## CrPTa [No. 189]
r2SCAN results
remark: metallic, and in good metals electrons carry most of the heat
ratio of bulk modulus to shear modulus: 1.71
longitudinal elastic wave velocity (v<sub>l</sub>): 5.94 km/s
transverse wave speed c<sub>T</sub>: 3.41 km/s
average sound velocity: 3.78 km/s
Debye temperature (Θ<sub>D</sub>): 474 K
minimum lattice thermal conductivity: 1.3 W/mK

## PdPt<sub>2</sub>Y<sub>4</sub> [No. 166]
r2SCAN results
remark: metallic, and in good metals electrons carry most of the heat
ratio of bulk modulus to shear modulus: 3.10
longitudinal elastic wave velocity (v<sub>l</sub>): 3.91 km/s
transverse wave speed c<sub>T</sub>: 1.86 km/s
average sound velocity: 2.09 km/s
Debye temperature (Θ<sub>D</sub>): 217 K
minimum lattice thermal conductivity: 0.51 W/mK

## Ba<sub>2</sub>NbO<sub>6</sub>Sm [No. 225]
r2SCAN results
ratio of bulk modulus to shear modulus: 1.96
longitudinal elastic wave velocity (v<sub>l</sub>): 6.13 km/s
transverse wave speed c<sub>T</sub>: 3.38 km/s
average sound velocity: 3.77 km/s
Debye temperature (Θ<sub>D</sub>): 448 K
minimum lattice thermal conductivity: 1.1 W/mK

## La2FeC [Immm]
r2SCAN+rVV10 results
remark: metallic, and in good metals electrons carry most of the heat
ratio of bulk modulus to shear modulus: 2.12
longitudinal elastic wave velocity (v<sub>l</sub>): 3.59 km/s
transverse wave speed c<sub>T</sub>: 1.93 km/s
average sound velocity: 2.15 km/s
Debye temperature (Θ<sub>D</sub>): 218 K
minimum lattice thermal conductivity: 0.48 W/mK

## BPd<sub>5</sub> [No. 8]
r2SCAN results
remark: metallic, and in good metals electrons carry most of the heat
ratio of bulk modulus to shear modulus: 3.61
longitudinal elastic wave velocity (v<sub>l</sub>): 4.70 km/s
transverse wave speed c<sub>T</sub>: 2.11 km/s
average sound velocity: 2.38 km/s
Debye temperature (Θ<sub>D</sub>): 297 K
minimum lattice thermal conductivity: 0.87 W/mK

## pyrite-type MnTe2 [Pa-3]
r2SCAN+rVV10 results
ratio of bulk modulus to shear modulus: 1.52
longitudinal elastic wave velocity (v<sub>l</sub>): 3.62 km/s
transverse wave speed c<sub>T</sub>: 2.15 km/s
average sound velocity: 2.38 km/s
Debye temperature (Θ<sub>D</sub>): 235 K
minimum lattice thermal conductivity: 0.49 W/mK

## InMg<sub>2</sub>Pt<sub>3</sub> [No. 65]
r2SCAN results
remark: metallic, and in good metals electrons carry most of the heat
ratio of bulk modulus to shear modulus: 2.14
longitudinal elastic wave velocity (v<sub>l</sub>): 4.37 km/s
transverse wave speed c<sub>T</sub>: 2.34 km/s
average sound velocity: 2.62 km/s
Debye temperature (Θ<sub>D</sub>): 308 K
minimum lattice thermal conductivity: 0.79 W/mK

## Ag<sub>7</sub>NbS<sub>6</sub> [No. 7]
r2SCAN results
ratio of bulk modulus to shear modulus: 2.69
longitudinal elastic wave velocity (v<sub>l</sub>): 2.71 km/s
transverse wave speed c<sub>T</sub>: 1.35 km/s
average sound velocity: 1.52 km/s
Debye temperature (Θ<sub>D</sub>): 163 K
minimum lattice thermal conductivity: 0.39 W/mK

## C<sub>11</sub>H<sub>10</sub>CrO<sub>3</sub> [No. 11]
r2SCAN+rVV10 results
ratio of bulk modulus to shear modulus: 2.36
longitudinal elastic wave velocity (v<sub>l</sub>): 3.27 km/s
transverse wave speed c<sub>T</sub>: 1.70 km/s
average sound velocity: 1.90 km/s
Debye temperature (Θ<sub>D</sub>): 264 K
minimum lattice thermal conductivity: 0.81 W/mK

## Ba<sub>3</sub>N<sub>8</sub>O<sub>8</sub>Si<sub>8</sub>Sr [No. 1]
r2SCAN results
ratio of bulk modulus to shear modulus: 1.71
longitudinal elastic wave velocity (v<sub>l</sub>): 6.00 km/s
transverse wave speed c<sub>T</sub>: 3.44 km/s
average sound velocity: 3.82 km/s
Debye temperature (Θ<sub>D</sub>): 477 K
minimum lattice thermal conductivity: 1.3 W/mK

## Y3Mg3RhPdCu [P-6]
r2SCAN results
remark: metallic, and in good metals electrons carry most of the heat
ratio of bulk modulus to shear modulus: 3.29
longitudinal elastic wave velocity (v<sub>l</sub>): 4.40 km/s
transverse wave speed c<sub>T</sub>: 2.05 km/s
average sound velocity: 2.30 km/s
Debye temperature (Θ<sub>D</sub>): 248 K
minimum lattice thermal conductivity: 0.62 W/mK

## KNd(SO4)2·H2O [P21/c]
r2SCAN results
ratio of bulk modulus to shear modulus: 1.89
longitudinal elastic wave velocity (v<sub>l</sub>): 4.33 km/s
transverse wave speed c<sub>T</sub>: 2.41 km/s
average sound velocity: 2.69 km/s
Debye temperature (Θ<sub>D</sub>): 341 K
minimum lattice thermal conductivity: 0.93 W/mK

## ClLuO<sub>4</sub>W [No. 2]
r2SCAN results
ratio of bulk modulus to shear modulus: 2.61
longitudinal elastic wave velocity (v<sub>l</sub>): 4.15 km/s
transverse wave speed c<sub>T</sub>: 2.09 km/s
average sound velocity: 2.34 km/s
Debye temperature (Θ<sub>D</sub>): 272 K
minimum lattice thermal conductivity: 0.71 W/mK

## GeMn<sub>2</sub>Ni [No. 123]
r2SCAN results
remark: metallic, and in good metals electrons carry most of the heat
ratio of bulk modulus to shear modulus: 1.62
longitudinal elastic wave velocity (v<sub>l</sub>): 5.24 km/s
transverse wave speed c<sub>T</sub>: 3.05 km/s
average sound velocity: 3.38 km/s
Debye temperature (Θ<sub>D</sub>): 427 K
minimum lattice thermal conductivity: 1.1 W/mK

## La2MgGa [Cmcm]
r2SCAN results
remark: metallic, and in good metals electrons carry most of the heat
ratio of bulk modulus to shear modulus: 1.86
longitudinal elastic wave velocity (v<sub>l</sub>): 3.85 km/s
transverse wave speed c<sub>T</sub>: 2.15 km/s
average sound velocity: 2.40 km/s
Debye temperature (Θ<sub>D</sub>): 235 K
minimum lattice thermal conductivity: 0.49 W/mK

## Ba4MgSn3O12 [Im-3m]
r2SCAN results
remark: metallic, and in good metals electrons carry most of the heat
ratio of bulk modulus to shear modulus: 1.93
longitudinal elastic wave velocity (v<sub>l</sub>): 5.82 km/s
transverse wave speed c<sub>T</sub>: 3.22 km/s
average sound velocity: 3.59 km/s
Debye temperature (Θ<sub>D</sub>): 441 K
minimum lattice thermal conductivity: 1.2 W/mK